First-principles data

RbLiWO4 (space group I-4), on the lattice of CsLiWO4 / evGW0@PBEsol / calculated VBM–CBM gap 6.9 eV
Ag3TlBi2O6 (space group C2/m) / r2SCAN+D4 / mean atomic volume 17 A^3/atom
ordered Mg0.5Cd0.5Te (space group Pmn21) / r²SCAN / ⟨ε∞⟩ 5.992 / mean long-wavelength refractive index 2.448
PbSi5C2 (space group Amm2) / r²SCAN / wavenumber of the lowest-lying optical phonon at the Brillouin zone centre (negative if imaginary) 72.93 cm^-1
VSiC2 (space group Pmn21) / MACE-MPA-0 (machine-learned potential) / wavenumber of the lowest-lying optical phonon at the Brillouin zone centre (negative if imaginary) 139.1 cm^-1
TbNaO2 (space group I41/amd) / LDA (VWN) / magnetic moment per atom 1.5 μB/atom
LaRu2GeP (space group I4mm) / MS-PBEl / formation enthalpy -0.9 eV atom⁻¹
InYOSe2 (space group P4/nmm) / HSE06 / calculated VBM–CBM gap 1.7 eV
PtSnS3Se (space group C2/m) / PBEsol / me* 0.40 m0
NaTlSeS2 (space group Cc) / r²SCAN / polycrystalline longitudinal sound velocity 2.628 km/s / transverse elastic wave velocity in the polycrystal 1.401 km/s / Debye temperature from elastic constants 154.4 K
Tl2PbBr2I2 (space group C2/m) / HSE06 / Tl–neighbour distance averaged over the 8 closest atoms 3.686 Å
ZrPd2Ga (space group Fm-3m) / LDA / mean atomic volume 16 A^3/atom